With PBEsol ΔSCF on HSE06 geometries, we obtain for an Al atom (bonded to 4 O at 1.76 to 1.83 Å; 2.7 Å from the defect's centre; 1.7 Å into the amorphous Al2O3 from the interface) at an O vacancy with added N (charge +4; spin moment 1 μB; 0.4 Å into the amorphous Al2O3 from the interface) in a stack of amorphous Al$_{2}$O$_{3}$/amorphous InGaZnO$_{4}$ heterostructure (remark: atoms' shifts narrowly missed their lab check; one small model of the interface; includes a wider rearrangement of the stack; an unsure alignment; atoms move off their sites; the passivant doesn't stay bonded at the defect; the frozen core made Al's shifts 12% off in test molecules) an Al 2p initial-state shift with respect to the average binding energy in the interior of the amorphous Al$_{2}$O$_{3}$ without the defect of 1.78 eV and an Al 2p CLS, screening part (ref. mean line inside defect-free a-Al$_{2}$O$_{3}$) of -0.11 eV.
Calculations on an Al atom (bonded to 4 O at 1.80 to 1.88 Å; 1.9 Å from the defect's centre; 4.1 Å into the amorphous Al2O3 from the interface) at an O vacancy (charge +1; spin moment 1 μB; 4.4 Å into the amorphous Al2O3 from the interface) in a stack of amorphous-Al$_{2}$O$_{3}$/β-Ga$_{2}$O$_{3}$($\bar{2}$01) stack with PBEsol ΔSCF on HSE06 geometries (remark: atoms' shifts narrowly missed their lab check; one small model of the interface; the glass has partly ordered; the frozen core made Al's shifts 12% off in test molecules) yield an initial-state contribution to the Al 2p core-level shift relative to the same atom without the defect of 0.92 eV and an Al 2p chemical shift due to final-state effects, relative to the same atom in the defect-free system of -0.54 eV.